First-principles data

Calculations on Mn4MoB5 (Cmcm, No. 63) with r2SCAN meta-GGA yield a calculated band gap E_g of 0.00 eV.

Calculations on ν-dysprosium borate with r2SCAN meta-GGA yield a mass per unit volume of 6.64 g/cm³ and an energy above the convex hull of competing phases of 17 meV/atom. When it is measured, the density is 7.113 g/cm³ (χ-DyBO3 (triclinic), polymorph made under high pressure).